Relaxed structures from a DFT study of the reaction Ge-Se + CH3OH → Ge-OCH3 + H-Se of one molecule with one Ge-Se bond in amorphous GeSe

They can include metastable forms, forms that only their symmetry keeps from distorting, and reference structures, such as a clean host or a free molecule. Many lattices were held, and may come from another functional. Learned potentials proposed many of the starting structures, and made any amorphous part.

A cell of the film after the reaction (1 C, 52 Ge, 4 H, 1 O and 52 Se atoms), relaxed in r2SCAN+rVV10:
110
Lattice="14.0916 0.0484 0.2731 0.0524 14.2498 0.4409 0.2779 0.4466 14.1601" pbc="T T T"
Se 2.693 1.152 0.292
Se 5.826 1.564 0.276
Se 13.217 0.59 0.386
Ge 3.288 6.734 0.711
Se 10.718 7.094 0.669
Ge 0.657 2.279 0.816
Ge 9.817 4.748 0.759
Ge 0.747 6.404 0.752
Ge 7.602 3.316 0.896
Se 8.698 13.491 0.972
Se 1.984 10.677 1.405
Se 11.726 3.462 1.834
Ge 8.687 1.18 1.871
Ge 3.316 8.825 2.195
Ge 4.286 1.287 2.333
Se 5.546 9.658 2.622
Ge 8.513 11.636 2.553
Se 3.515 5.135 2.677
Ge 5.874 6.265 2.662
Ge 13.142 6.599 2.931
Se 4.349 13.046 2.911
Se 12.784 8.943 3.033
Ge 10.869 1.469 3.062
Se 0.545 13.047 3.141
Se 0.579 2.508 3.188
Se 7.208 4.171 3.326
Se 8.916 7.91 3.388
Ge 13.175 0.624 3.728
Ge 11.475 4.93 3.706
Ge 6.531 12.774 3.798
Se 7.288 0.78 3.876
Ge 9.101 5.623 4.068
Se 10.277 12.543 4.133
Se 2.304 8.382 4.422
Se 0.201 5.879 4.771
Ge 5.755 9.197 4.956
Ge 3.172 6.04 5.082
Se 5.709 6.714 5.135
Se 3.005 0.715 5.223
Se 10.245 2.134 5.26
Ge 12.051 8.869 5.31
Ge 8.236 9.174 5.346
Ge 1.26 13.209 5.418
Ge 12.748 3.839 5.56
Ge 10.274 10.624 5.611
Se 13.829 10.272 6.144
Se 6.259 12.19 6.139
Ge 9.028 14.158 6.092
Ge 3.605 9.582 6.154
Ge 8.931 5.674 6.525
Se 13.363 14.385 6.507
Ge 1.536 2.168 6.812
Ge 12.979 7.085 6.938
Ge 2.536 11.714 6.966
Ge 4.329 13.427 7.116
Se 11.273 5.171 7.188
Se 8.766 7.925 7.303
Se 3.554 3.455 7.757
Ge 7.428 4.076 7.839
Se 10.566 11.561 7.805
Se 7.029 0.772 7.875
Se 4.004 8.229 8.043
Ge 12.843 10.829 8.233
Ge 1.936 6.77 8.259
Se 1.401 0.411 8.626
Se 10.638 0.558 8.563
Ge 1.042 11.19 8.892
Se 13.343 3.572 9.272
Ge 0.855 8.74 9.441
Ge 4.759 14.507 9.354
Ge 9.36 3.968 9.484
Se 6.396 5.731 9.48
Se 12.498 8.833 9.537
Ge 8.487 0.612 9.648
Ge 11.29 2.506 9.779
Se 5.082 12.054 9.847
Ge 2.784 3.666 9.965
Ge 0.797 2.104 10.165
Se 10.144 6.055 10.307
Ge 8.641 9.817 10.365
Ge 8.115 7.255 10.514
Se 2.533 5.923 10.554
Se 8.22 2.6 11.248
Se 4.45 2.557 11.305
Ge 0.862 11.862 11.284
Se 8.607 12.999 11.542
Ge 6.33 4.242 11.559
H 12.105 4.82 11.831
Ge 1.247 9.455 11.805
Ge 6.389 12.118 11.776
Se 11.217 1.753 12.024
Se 12.858 12.939 11.96
Ge 13.414 0.915 12.128
Se 6.845 9.825 12.076
Se 10.359 9.81 12.291
Se 3.563 9.499 12.359
Se 2.409 13.275 12.355
Ge 11.867 7.781 12.465
C 11.965 4.744 12.915
H 8.815 5.917 12.922
Se 7.641 6.818 13.021
O 10.584 4.733 13.222
H 12.452 3.826 13.263
H 12.489 5.58 13.403
Ge 3.496 11.578 13.596
Ge 4.28 3.621 13.693
Se 1.091 4.703 13.652
Se 13.953 8.701 13.878
Se 5.57 12.71 13.939
Ge 8.834 8.951 14.119

A cell of the film after the gas was taken out (52 Ge and 52 Se atoms), relaxed in r2SCAN+rVV10:
104
Lattice="14.0916 0.0484 0.2731 0.0524 14.2498 0.4409 0.2779 0.4466 14.1601" pbc="T T T"
Se 5.959 2.166 0.318
Se 13.445 0.498 0.411
Se 2.767 1.427 0.386
Ge 0.638 6.31 0.738
Ge 0.602 2.369 0.848
Ge 8.719 5.829 0.838
Ge 3.183 6.665 0.754
Se 8.489 13.498 0.931
Ge 8.02 3.298 1.2
Se 2.008 10.705 1.347
Se 11.245 3.25 1.775
Ge 8.695 0.999 2.019
Ge 3.193 8.781 2.208
Ge 4.454 1.435 2.39
Ge 8.445 11.562 2.457
Se 5.435 9.583 2.636
Se 3.469 5.111 2.739
Se 4.445 13.206 2.657
Ge 5.882 6.201 2.771
Ge 12.99 6.464 2.86
Se 12.546 8.8 2.947
Ge 10.841 1.347 3.178
Se 0.407 2.591 3.211
Se 0.625 13.084 3.162
Se 8.716 7.845 3.333
Se 7.259 4.093 3.507
Ge 11.358 4.753 3.597
Ge 6.491 12.718 3.745
Ge 13.162 0.582 3.756
Se 7.214 0.696 3.948
Se 10.29 12.423 3.947
Ge 9.098 5.63 4.156
Se 2.209 8.393 4.461
Se 14.17 5.911 5.007
Ge 5.68 9.164 4.977
Se 3.034 0.746 5.148
Ge 3.064 6.04 5.133
Se 5.617 6.677 5.228
Ge 11.994 8.838 5.277
Ge 8.18 9.185 5.297
Se 10.213 1.939 5.393
Ge 1.295 13.248 5.437
Ge 12.672 3.849 5.548
Ge 10.231 10.606 5.497
Se 13.757 10.322 6.037
Se 6.13 12.115 6.085
Ge 8.952 13.992 6.143
Ge 3.544 9.604 6.175
Se 13.415 14.403 6.546
Ge 8.926 5.755 6.604
Ge 1.592 2.192 6.824
Ge 12.959 7.12 6.929
Ge 2.512 11.753 7.01
Ge 4.329 13.477 7.075
Se 11.247 5.245 7.257
Se 8.663 8.02 7.318
Se 7.242 0.741 7.734
Se 3.623 3.552 7.729
Se 10.498 11.633 7.658
Ge 7.47 4.12 7.915
Se 3.909 8.284 8.095
Ge 12.766 10.868 8.121
Ge 1.868 6.815 8.285
Se 1.647 0.448 8.664
Ge 4.808 0.396 8.808
Se 10.906 0.4 8.769
Ge 0.931 11.228 8.883
Se 13.493 3.524 9.161
Ge 9.461 3.829 9.47
Ge 0.708 8.777 9.452
Se 12.348 8.911 9.466
Ge 8.641 0.471 9.563
Se 6.609 5.76 9.637
Se 4.961 12.169 9.736
Ge 11.455 2.481 9.796
Ge 2.898 3.776 9.952
Ge 0.965 2.162 10.172
Ge 9.147 9.497 10.347
Se 2.563 6.008 10.561
Ge 8.445 7.019 10.811
Se 10.282 5.533 10.9
Se 8.321 2.33 11.156
Ge 0.818 11.942 11.304
Se 4.523 2.727 11.398
Se 6.778 9.639 11.403
Se 8.675 12.78 11.362
Ge 6.43 12.001 11.519
Ge 6.594 4.158 11.625
Ge 1.108 9.498 11.818
Se 12.875 13.117 12.056
Ge 13.559 1.075 12.189
Se 11.56 2.287 12.161
Se 3.448 9.417 12.301
Ge 11.873 7.742 12.419
Se 2.476 13.26 12.359
Se 10.202 9.706 12.64
Se 7.464 6.887 13.135
Ge 3.527 11.488 13.519
Se 0.668 4.689 13.562
Ge 4.194 3.944 13.709
Ge 7.877 9.359 13.7
Se 5.726 12.427 13.766
Se 13.869 8.667 13.925
Se 11.299 6.464 14.403

A cell of the film with the gas or its products, at a minimum along the reaction's path (1 C, 52 Ge, 4 H, 1 O and 52 Se atoms), relaxed in r2SCAN+rVV10:
110
Lattice="14.0916 0.0484 0.2731 0.0524 14.2498 0.4409 0.2779 0.4466 14.1601" pbc="T T T"
Se 13.755 0.559 0.32
Se 6.225 2.188 0.298
Se 3.059 1.508 0.364
Ge 3.531 6.812 0.617
Ge 0.989 6.412 0.662
H 11.49 10.578 0.702
C 12.01 11.549 0.727
Ge 0.876 2.449 0.764
H 13.84 10.904 1.048
Se 8.758 13.595 0.974
Ge 8.243 3.387 1.128
Se 2.329 10.835 1.392
Se 11.577 3.39 1.643
H 11.901 11.991 1.725
Ge 8.956 1.141 2.006
Ge 3.563 8.901 2.128
Ge 4.696 1.593 2.389
Se 3.859 5.246 2.598
Ge 6.233 6.397 2.615
Se 5.794 9.735 2.566
Ge 8.709 11.714 2.563
Se 4.717 13.353 2.747
Ge 13.417 6.553 2.844
Se 12.893 8.876 2.931
Ge 11.151 1.498 3.067
Se 0.714 2.67 3.13
Se 0.901 13.171 3.125
Se 9.136 8.014 3.31
Se 7.613 4.319 3.365
Ge 11.725 4.869 3.482
Ge 13.448 0.684 3.694
Ge 6.779 12.895 3.812
Se 7.548 0.859 4.006
Ge 9.493 5.784 4.062
Se 10.527 12.609 4.105
Se 2.557 8.458 4.362
Se 0.454 5.925 4.67
Ge 6.005 9.296 4.908
Ge 3.465 6.118 5.008
Se 5.991 6.8 5.089
Se 3.356 0.788 5.195
Se 10.552 2.127 5.289
Ge 12.308 8.924 5.259
Ge 8.496 9.265 5.293
Ge 12.99 3.91 5.445
Ge 1.572 13.335 5.414
Ge 10.533 10.688 5.563
Se 13.635 0.272 6.044
Se 14.072 10.401 6.009
Ge 3.852 9.67 6.102
Se 6.459 12.209 6.115
Ge 9.342 14.165 6.149
Ge 9.252 5.8 6.506
Ge 1.926 2.308 6.764
Ge 13.293 7.177 6.88
Ge 2.778 11.791 6.965
Se 11.579 5.299 7.15
Ge 4.6 13.482 7.139
Se 9.005 8.035 7.274
Se 3.972 3.588 7.699
Ge 7.766 4.129 7.75
Se 10.828 11.62 7.761
Se 7.425 0.768 7.853
Se 4.291 8.321 7.983
Ge 13.113 10.878 8.129
Ge 2.236 6.883 8.267
Se 1.8 0.564 8.574
Se 11.085 0.612 8.681
Ge 1.268 11.269 8.886
Se 13.732 3.714 9.125
Ge 9.687 3.969 9.403
Se 6.711 5.726 9.428
Se 12.749 8.853 9.38
Ge 5.157 14.523 9.372
Ge 1.084 8.826 9.45
Ge 8.883 0.594 9.638
Ge 11.7 2.666 9.753
Se 5.44 12.055 9.804
Ge 3.175 3.814 9.894
Ge 1.195 2.293 10.074
Se 10.441 5.993 10.445
Ge 8.87 9.684 10.351
Se 2.924 6.054 10.533
Ge 8.363 7.171 10.639
Se 8.581 2.56 11.173
Se 4.732 2.676 11.345
Ge 1.018 12.041 11.275
Ge 6.705 4.234 11.497
Se 8.975 12.955 11.508
Ge 6.744 12.098 11.735
Se 13.13 13.377 11.669
Ge 1.323 9.6 11.822
Ge 13.835 1.214 12.1
Se 11.812 2.408 12.112
Se 7.13 9.807 12.132
Se 10.685 9.504 12.174
Se 3.676 9.587 12.305
Se 2.678 13.382 12.278
Ge 12.238 7.466 12.39
Se 7.751 6.716 13.03
Ge 9.71 5.07 13.308
Se 0.933 4.787 13.502
Ge 3.749 11.679 13.507
Ge 4.504 3.994 13.623
Se 5.849 12.788 13.834
Se 14.098 8.68 13.908
Ge 9.131 8.725 14.035
H 11.821 12.658 14.155
Se 11.023 6.852 14.515
O 13.662 11.871 14.527

A cell of the film with the gas or its products, at a minimum along the reaction's path (1 C, 52 Ge, 4 H, 1 O and 52 Se atoms), relaxed in r2SCAN+rVV10:
110
Lattice="14.0916 0.0484 0.2731 0.0524 14.2498 0.4409 0.2779 0.4466 14.1601" pbc="T T T"
Se 13.747 0.655 0.398
Se 6.212 2.217 0.363
Se 3.069 1.539 0.5
Ge 3.524 6.805 0.811
Ge 0.902 2.483 0.927
Ge 1.022 6.383 0.853
Se 8.791 13.649 0.989
Ge 8.213 3.423 1.199
Se 2.261 10.819 1.251
Se 11.574 3.433 1.739
Ge 8.971 1.181 2.047
Ge 3.517 8.96 2.211
Ge 4.735 1.61 2.489
Ge 8.71 11.733 2.535
Se 3.873 5.277 2.741
Ge 6.245 6.468 2.739
Se 5.723 9.817 2.679
Se 4.692 13.375 2.818
Ge 13.423 6.578 3.004
Se 12.893 8.905 3.042
Ge 11.156 1.527 3.14
Se 0.962 13.231 3.224
Se 0.709 2.717 3.28
Se 7.598 4.363 3.446
Se 9.06 8.055 3.353
Ge 11.707 4.905 3.577
Ge 13.46 0.713 3.789
Ge 6.776 12.902 3.837
Se 7.533 0.878 4.018
Se 10.578 12.571 4.027
Ge 9.475 5.836 4.121
Se 2.487 8.545 4.446
Se 0.429 5.955 4.832
Ge 5.956 9.391 5.03
Ge 3.439 6.229 5.139
Se 5.96 6.873 5.201
Se 3.39 0.856 5.322
Ge 8.465 9.317 5.344
Se 10.54 2.113 5.369
Ge 12.319 8.986 5.365
Ge 1.601 13.414 5.518
Ge 12.934 3.958 5.57
Ge 10.513 10.729 5.58
Se 13.648 0.317 6.141
Se 14.036 10.529 6.103
Ge 9.334 14.135 6.136
Ge 3.775 9.721 6.21
Se 6.437 12.232 6.153
Ge 9.193 5.845 6.555
Ge 1.94 2.437 6.847
Ge 13.243 7.258 7.028
Ge 2.742 11.846 7.09
Se 11.512 5.388 7.237
Ge 4.602 13.511 7.241
Se 8.935 8.077 7.326
Ge 7.739 4.092 7.728
Se 3.91 3.832 7.777
Se 10.725 11.747 7.754
Se 7.541 0.663 7.858
Se 4.151 8.332 8.073
Ge 13.015 11.035 8.19
Ge 2.029 7.077 8.572
Se 1.839 0.762 8.709
Se 11.199 0.676 8.76
Ge 5.23 0.317 8.997
Ge 1.174 11.392 9.008
Se 13.705 3.866 9.152
Se 12.573 8.977 9.341
Ge 9.628 3.97 9.418
Se 6.588 5.616 9.419
Ge 8.987 0.556 9.667
Ge 11.698 2.776 9.815
Ge 0.827 9.02 9.755
Se 5.511 12.107 9.93
Ge 3.15 4.022 9.994
Ge 1.188 2.525 10.153
Ge 8.64 9.608 10.311
Se 10.265 6.019 10.49
Ge 8.14 7.125 10.656
Se 2.926 6.228 10.751
Se 8.554 2.479 11.163
Ge 1.122 12.386 11.347
Se 4.622 2.755 11.441
Ge 6.689 4.16 11.515
Se 9.105 12.899 11.526
Ge 6.861 12.142 11.846
Se 13.214 13.685 11.813
Se 3.662 9.95 11.98
Ge 0.483 10.054 12.01
Se 10.4 9.247 12.097
Ge 13.849 1.518 12.213
Se 11.806 2.681 12.192
Se 7.065 9.82 12.22
Ge 12.155 7.362 12.449
Se 2.84 13.654 12.351
O 12.846 10.673 12.49
Se 7.525 6.663 13.051
H 3.261 9.056 13.093
Ge 9.539 5.072 13.31
Ge 3.821 11.84 13.502
H 11.627 11.941 13.547
Se 0.969 4.801 13.658
C 12.417 11.21 13.746
Ge 4.463 4.038 13.751
Se 5.95 12.861 13.93
Ge 8.905 8.677 14.009
Se 14.062 8.51 14.098
H 13.234 11.718 14.281
H 12.018 10.42 14.396
Se 10.898 6.785 14.519

A cell of the film after the reaction (1 C, 52 Ge, 4 H, 1 O and 52 Se atoms), relaxed in r2SCAN+rVV10:
110
Lattice="14.0916 0.0484 0.2731 0.0524 14.2498 0.4409 0.2779 0.4466 14.1601" pbc="T T T"
Se 13.607 0.662 0.348
Se 6.128 2.17 0.322
Se 2.987 1.502 0.491
Ge 0.759 6.41 0.705
Ge 3.263 6.912 0.692
Ge 0.813 2.463 0.859
Se 8.714 13.596 1.005
Ge 8.126 3.368 1.163
H 13.79 10.954 1.468
Se 11.478 3.396 1.686
Se 2.549 11.101 1.716
Ge 8.886 1.14 2.042
Ge 3.474 8.972 2.213
Ge 4.685 1.664 2.472
Se 3.755 5.344 2.538
Se 5.773 9.623 2.612
Ge 8.654 11.707 2.581
Ge 6.218 6.497 2.657
Se 4.708 13.439 2.834
Ge 13.252 6.536 2.91
Se 12.688 8.841 2.945
Ge 11.068 1.513 3.112
Se 0.613 2.737 3.21
Se 0.809 13.26 3.16
Se 8.966 7.978 3.331
Se 7.482 4.311 3.39
Ge 11.585 4.851 3.538
Ge 13.359 0.749 3.767
Ge 6.758 12.907 3.876
Se 7.516 0.863 4.068
Ge 9.358 5.753 4.101
Se 10.516 12.57 4.074
Se 2.46 8.488 4.43
Se 0.323 5.97 4.723
Ge 3.345 6.128 4.989
Ge 5.93 9.282 4.971
Se 5.877 6.784 5.142
Se 3.302 0.885 5.269
Se 10.47 2.148 5.338
Ge 12.217 8.922 5.296
Ge 8.412 9.263 5.333
Ge 1.53 13.433 5.43
Ge 12.849 3.939 5.519
Ge 10.452 10.686 5.57
Se 13.962 10.439 5.997
Se 13.574 0.306 6.104
Ge 3.782 9.702 6.147
Se 6.379 12.204 6.16
Ge 9.315 14.16 6.184
Ge 9.088 5.797 6.535
Ge 1.832 2.44 6.799
Ge 13.17 7.193 6.947
Ge 2.698 11.835 6.944
Se 11.42 5.335 7.187
Ge 4.524 13.51 7.168
Se 8.888 8.033 7.316
Ge 7.549 4.118 7.711
Se 7.375 0.733 7.805
Se 3.789 3.808 7.764
Se 10.703 11.621 7.771
Se 4.218 8.408 8.068
Ge 13.006 10.923 8.117
Ge 2.12 7.072 8.423
Se 1.716 0.742 8.642
Se 11.012 0.664 8.706
Ge 1.158 11.37 8.83
Ge 5.064 0.31 8.941
Se 13.558 3.829 9.121
Ge 9.449 3.949 9.377
Se 6.45 5.686 9.406
Se 12.665 8.923 9.402
Ge 8.797 0.584 9.626
Ge 0.958 8.993 9.65
Ge 11.532 2.757 9.758
Se 5.365 12.1 9.857
Ge 3.01 3.973 9.976
Ge 1.034 2.469 10.108
Se 10.111 6.001 10.405
Ge 8.649 9.69 10.418
Ge 8.04 7.18 10.636
Se 2.796 6.2 10.669
Se 8.39 2.509 11.144
Ge 0.944 12.353 11.104
Se 4.52 2.724 11.396
Ge 6.532 4.216 11.496
Se 8.906 12.949 11.501
Se 13.007 13.578 11.741
Ge 6.66 12.176 11.806
Ge 13.679 1.426 12.14
Se 11.643 2.605 12.134
Se 10.541 9.351 12.134
Ge 0.967 10.008 12.069
Se 3.52 9.967 12.089
Se 2.624 13.619 12.242
Ge 12.049 7.219 12.256
Se 7.012 9.892 12.287
Se 7.461 6.725 13.046
Ge 9.354 5.001 13.231
H 3.583 8.917 13.169
Se 0.917 4.766 13.566
Ge 3.58 11.959 13.645
Ge 4.38 4 13.709
O 1.129 10.814 13.739
Se 13.741 8.376 13.789
Se 5.766 12.964 13.861
Ge 9.06 8.593 14.05
H 13.151 11.237 14.11
Se 10.822 6.639 14.395
H 14.216 12.642 14.357
C 14.102 11.569 14.547
